Computed values

a HfSSe (Se-Hf-S from the bottom) on HfS₂ bilayer in AbC BcA stacking (stacking order: bottom → top, anions: uppercase, in-plane lattices: strained to match) was studied in optB86b-vdW (remark: not checked against measurements; sensitive to the choice of valence shells), where its interlayer sliding energy measured from the AbC AbC registry equals 25.94 meV per unit cell and its interlayer distance between facing atomic planes equals 3.149 Å.
a parallel bilayer of CdI2-type PbBr2 in AbC CaB stacking (sites labeled bottom to top, uppercase for anions and lowercase for cations) was studied in HSE06-D3(BJ) on r2SCAN+rVV10 geometries (remark: not checked against measurements; sensitive to the layer spacing, which this method didn't relax), where its interlayer sliding energy measured from the AbC AbC registry equals 108.74 meV per unit cell.
Within HSE06-D3(BJ) on r2SCAN+rVV10 geometries, a SnSe₂-supported ZrSSe layer (Se-Zr-S upward) in AbC CaB registry (stacking order: bottom → top, anions: uppercase, in-plane lattices: strained to match) (remark: not checked against measurements; sensitive to the layer spacing, which this method didn't relax) is found to have an interlayer sliding energy measured from the AbC AbC registry of 134.57 meV per unit cell.
a parallel bilayer of CdI₂-type ZnBr₂ on ZrSe₂ in AbC BcA stacking (stacking order: bottom → top, anions: uppercase, in-plane lattices: strained to match) was studied in rev-vdW-DF2 (remark: not checked against measurements; sensitive to the choice of valence shells), where its interlayer sliding energy measured from the AbC AbC registry equals 13.59 meV per unit cell and its interlayer distance between facing atomic planes equals 3.214 Å.
Within rev-vdW-DF2, a ZrSSe (S-Zr-Se from the bottom) on ZrSe₂ bilayer in AbC BcA stacking (stacking order: bottom → top, anions: uppercase, in-plane lattices: strained to match) (remark: not checked against measurements; sensitive to the choice of valence shells) is found to have an interlayer sliding energy measured from the AbC AbC registry of 32.54 meV per unit cell and an interlayer distance between facing atomic planes of 3.106 Å.
Within rev-vdW-DF2, a ZrS₂-supported SnSSe layer (Se-Sn-S upward) in AbC CaB registry (stacking order: bottom → top, anions: uppercase, in-plane lattices: strained to match) (remark: not checked against measurements; sensitive to the choice of valence shells) is found to have an interlayer sliding energy measured from the AbC AbC registry of 71.69 meV per unit cell and an interlayer distance between facing atomic planes of 3.561 Å.
Within HSE06-D3(BJ) on r2SCAN+rVV10 geometries, a PtS₂-supported PtSSe layer (S-Pt-Se upward) in AbC CaB registry (stacking order: bottom → top, anions: uppercase, in-plane lattices: strained to match) (remark: not checked against measurements; sensitive to the layer spacing, which this method didn't relax) is found to have an interlayer sliding energy measured from the AbC AbC registry of 215.58 meV per unit cell.
a SnSSe (Se-Sn-S from the bottom) on PtSe₂ bilayer in AbC BcA stacking (stacking order: bottom → top, anions: uppercase, in-plane lattices: strained to match) was studied in rev-vdW-DF2 (remark: not checked against measurements; sensitive to the choice of valence shells), where its interlayer sliding energy measured from the AbC AbC registry equals -3.29 meV per unit cell and its interlayer distance between facing atomic planes equals 2.898 Å.
Within optB86b-vdW, a parallel MgBr₂/ZrSe₂ bilayer (MgBr₂ on top) in AbC CaB stacking (stacking order: bottom → top, anions: uppercase, in-plane lattices: strained to match) (remark: not checked against measurements; sensitive to the choice of valence shells) is found to have an interlayer sliding energy measured from the AbC AbC registry of 66.72 meV per unit cell and an interlayer distance between facing atomic planes of 3.733 Å.